Calculated properties

With r2SCAN+rVV10, we obtain for a surface Hf atom (bonded to 6 O, and to O of the adsorbate; 3.1 Å below the adsorbate-free surface's top heavy atom) beside intact adsorbed SOCl2 on a-HfO2 with OH coverage of 6.7 nm⁻² (coverage 0.84 per nm²) (remark: one small patch, and a learned potential made the glass; at best metastable, as a reacted form is lower) a shortest Hf-O bond distance of 2.00 angstrom, a longest Hf–O bond length of 2.34 angstrom and an interatomic distance of the Hf-O bond (substrate to adsorbate) of 2.62 angstrom.
With DD-PBE0 on r2SCAN geometries, we obtain for Zn_i in amorphous MgSiO3 (mean over cells' lowest sites) (remark: not checked against measurements; a learned potential made the glass) a (2+/0) defect level above the top of the valence band of 5.27 eV.
With PW6B95-D3(BJ)//ωB97X-D3(BJ), we obtain for the pre-reaction adduct of Sn(N(CH3)2)4 and HCOOH on the gas-phase protolysis path yielding Sn(N(CH3)2)3(HCOO) + HN(CH3)2 (singlet) (remark: not checked against measurements) a ΔH(298 K) relative to separated reactants of -48.1 kJ/mol.
Calculations on a substitutional Ta impurity at the Al site (Ta_Al) in wurtzite aluminum nitride (net spin 0 μB at charge +2 and 1 μB at charge +1) with hybrid DFT (HSE06) (remark: such values missed their lab check) yield an emission linewidth at 0 K for electron capture by the +2 charge state of 0.47 eV and an emission bandwidth at 0 K for hole capture by a center of charge +1 of 0.50 eV.
With ωB97M-V//r2SCAN+rVV10, we obtain for the reaction OH* + AcOH → OAc* + H2O (surface group's replacement) on hydroxylated rutile SnO2(110) (4.7 terminal OH nm⁻², 4.7 bridging OH nm⁻²) (1.29 nm² cell) (remark: not checked against measurements; sensitive to the slab's thickness) an adsorption energy before reaction (negative if bound) of -0.71 eV, a reaction energy after desorption of the gaseous product, relative to the separated reactants of -0.28 eV, an energy of the adsorbed products relative to the separated reactants, before desorption of -0.44 eV and a ΔE_des of the gaseous product of 0.16 eV.
With PBEsol on r2SCAN geometries, we obtain for Re-for-Zr substitution in amorphous Zr41Si11N48 (mean over sites) (remark: not checked against measurements; a learned potential made the glass; some hops don't start from their lowest state; sites were chosen for an easy hop of the host's atom) a binding energy of the solute–V_Zr pair at neighbouring sites (positive = bound) of -0.13 eV, a migration barrier into a neighboring Zr vacancy of 1.90 eV and a ΔQ relative to Zr self-diffusion (ΔE_m − E_b, vacancy mechanism, E_b > 0 for attraction) of -0.34 eV.
With r2SCAN+rVV10, we obtain for the band of the bend of OH bonded to Si (the highest in wavenumber of 3 such; one mode per cell) at the reacting site before the step O-H* + Hf(NEtMe)4 → O-Hf(NEtMe)3* + HNEtMe on a-SiO2 surface at a coverage of 4.1 OH/nm² (1.5 nm² cell) (remark: not checked against measurements; one small patch, and a learned potential made the glass) an absolute IR intensity A per cell (E-field perpendicular to the surface) of 29 km/mol.
With DFT (r2SCAN), we obtain for Pt_i in amorphous Hf41Si11N48 (relaxed from the largest voids, mean over sites) (remark: a learned potential made the glass) a Pt Bader charge in the transition state for the lowest-barrier migration hop of -1.39 e, a QTAIM atomic volume of Pt at the saddle point of the hop with the smallest migration barrier of 27.1 Å^3, a Pt magnetic moment at the saddle point of the easiest hop of 0 μ_B and a Pt nearest-neighbor distance in the transition state of the easiest hop of 2.31 angstrom.
With r2SCAN-D4//ωB97X-D3(BJ), we obtain for the gas-phase ligand-exchange reaction GeCl4 + In(CH3)3 → GeCl3CH3 + In(CH3)2Cl (remark: not checked against measurements) a ΔH‡ (298 K, singlet path, vs. separated reactants) of 56.7 kJ/mol.
With optB88-vdW//rev-vdW-DF2, we obtain for the reaction Hf(MeCp)* + H* → Hf* + MeCpH* on Si-terminated HfSi(210) (axes b < c < a) (MeCpH: 1-methylcyclopentadiene) (remark: the same calculation in rev-vdW-DF2 missed its lab check; only an estimate, as no saddle converged) a reaction barrier referenced to the separately adsorbed reactants of 2.71 eV.
Calculations on S trapped at a vacancy in Ti (space group P63/mmc) (S next to 10 Ti, including the vacancy's formation, S taken from S2 gas) with r2SCAN+rVV10 on rescaled r2SCAN geometries (remark: not checked against measurements) yield a solution energy without ZPE correction of -2.01 eV and a solution energy including r2SCAN zero-point energy of -1.99 eV.
With HSE06 on r2SCAN geometries, we obtain for an O atom (bonded to 1 In, 1 Ga and 2 Zn at 1.88 to 2.20 Å) in a-InGaZnO4 (cooling rate 3 K/ps) (defect-free, quenched sample 6) (remark: such values missed their lab check; a learned potential made the glass) a C_Q (e²qQ/h) of ¹⁷O of 1.62 MHz.
With r2SCAN-D4//ωB97X-D3(BJ), we obtain for the pre-reaction complex of the gas-phase protolysis In(CH3O)2F + CH3OH → In(CH3O)3 + HF (singlet) (remark: not checked against measurements) a ΔH(298 K) relative to separated reactants of -82.8 kJ/mol.
Calculations on the O-transfer step from adsorbed CHCHCCHCO to the Ir(100) surface, CHCHCCHCO* → CHCHCCHC* + O* with RPBE//rev-vdW-DF2 yield a forward activation barrier from the adsorbed reactant of 1.29 eV.
Calculations on InAs (F-43m) with Hg replacing 1.56% of the In atoms (2.8×10²⁰ cm⁻³) (periodic array of neutral dopants, at the undoped r2SCAN+rVV10 lattice, no spin-orbit coupling) with LAK on r2SCAN geometries (remark: not checked against measurements) yield a dopant-induced energy shift of the lowest-lying state split from the valence-band edge of -0.323 eV, a lowest-sublevel spectral weight of the split valence band edge E_v of 9 %, a doping-induced shift of the second-lowest sublevel of the split valence band edge of 0.077 eV and a spectral weight of the second-lowest sublevel of the split valence band edge of 90 %.
With DFT (r2SCAN), we obtain for BAs (space group F-43m) (in compression along [110], other stresses relaxed) a strain energy at 0.8% compressive strain of 0.9 meV/atom, a strain energy at 2% compressive strain of 5.7 meV/atom, a strain energy at 4% compressive strain of 23.8 meV/atom, a strain energy at 6% compressive strain of 55.9 meV/atom, a strain energy at 8% compressive strain of 104.0 meV/atom and a strain energy at 10% compressive strain of 169.9 meV/atom.